Computed values

The step along [001] on the (110) surface of cubic molybdenum [Im-3m] (8-fold coordinated Mo atom (neighbors within 3.25 Å) on the stepped (750) surface with 13.3 Å wide terraces and unreconstructed single-layer steps) was studied in PBEsol, where its outward displacement from the bulk position normal to the vicinal surface equals -0.19 Å, its mean bond strain with respect to the bulk crystal equals -3.4 % and its mean energy of the filled d states (EF set to zero) equals -2.17 eV. Within PBEsol, the A step (close-packed, with a square microfacet) on the (111) surface of cobalt disilicide (fluorite structure, unreconstructed, terrace ending in a whole Si-Co-Si layer, one layer high, from the vicinal (223) surface with terraces 15.2 Å wide, third lowest-energy edge termination in PBEsol at midway chemical potentials, whose least coordinated atom is Co with 4 neighbours, with 1 fewer Si atom per period than the crystal and its terraces would have, mean over the Si atoms with 9 neighbours within 2.76 Å) is found to have an outward displacement from the bulk position normal to the vicinal surface of -0.09 Å and a mean bond strain with respect to the bulk crystal of -1.4 %. Within PBEsol, the step along [010] on the Al-ended (100) surface of cubic nickel monoaluminide [Pm-3m] (unreconstructed single-layer step, vicinal (401) surface, terrace width 11.4 Å, most stable edge termination in PBEsol at mid-range chemical potentials, lowest-coordinated atom 8-fold Al, deficit of 0.5 Al atoms per period relative to bulk plus terraces, for the 8-fold coordinated Al atom (cutoff 2.98 Å)) is found to have an outward displacement from the bulk position normal to the vicinal surface of -0.07 Å and a mean bond strain with respect to the bulk crystal of -1.1 %. The step along [001] on the (110) surface of RuAl [Pm-3m] (unreconstructed, one layer high, from the vicinal (320) surface with terraces 10.5 Å wide, second lowest-energy edge termination in PBEsol at midway chemical potentials, whose least coordinated atom is Ru with 8 neighbours, with 0.5 fewer Al atoms per period than the crystal and its terraces would have, for the Al atom with 13 neighbours within 3.09 Å) was studied in PBEsol, where its outward displacement from the bulk position normal to the vicinal surface equals -0.15 Å and its mean bond strain with respect to the bulk crystal equals -1.8 %. Within PBEsol, the step along [1-12] on the (110) surface of cubic copper [Fm-3m] (10-fold coordinated Cu atom (neighbors within 3.03 Å) on the stepped (5 3 -1) surface with 4.1 Å wide terraces and unreconstructed single-layer steps) is found to have an outward displacement from the bulk position normal to the vicinal surface of 0.02 Å, a mean bond strain with respect to the bulk crystal of -0.5 % and a mean energy of the filled d states (EF set to zero) of -2.70 eV. Within PBEsol, the step along [3-31] on the (110) surface of molybdenum disilicide (C11b structure, unreconstructed, one layer high, from the vicinal (3 2 -3) surface with terraces 5.6 Å wide, mean over the Si atoms with 6 neighbours within 3.13 Å) is found to have an outward displacement from the bulk position normal to the vicinal surface of -0.09 Å and a mean bond strain with respect to the bulk crystal of -0.9 %. The A step (close-packed, with a square microfacet) on the (111) surface of cubic iridium [Fm-3m] (7-fold coordinated Ir atom (neighbors within 3.25 Å) on the stepped (223) surface with 11.0 Å wide terraces and unreconstructed single-layer steps) was studied in PBEsol, where its outward displacement from the bulk position normal to the vicinal surface equals -0.14 Å, its mean bond strain with respect to the bulk crystal equals -2.2 % and its mean energy of the filled d states (EF set to zero) equals -2.83 eV. Within PBEsol, the open step along [11-2] on the (111) surface of cubic rhodium metal [Fm-3m] (11-fold coordinated Rh atom (neighbors within 3.20 Å) on the stepped (354) surface with 10.7 Å wide terraces and unreconstructed single-layer steps) is found to have an outward displacement from the bulk position normal to the vicinal surface of 0.03 Å, a mean bond strain with respect to the bulk crystal of -0.2 % and a mean energy of the filled d states (EF set to zero) of -2.92 eV.